Cd4SSe2Te (Pm), +2% biaxial strain in the (001) plane; r2SCAN; first-shell Se bond distance (max.) 2.709 Å; strain component in the direction normal to (001) -2.156 %
GeSi2N4 (Pm), [001] axis strained uniaxially by +0.8%; GFN1-xTB (tight binding); volume per atom 11.8 Å^3/atom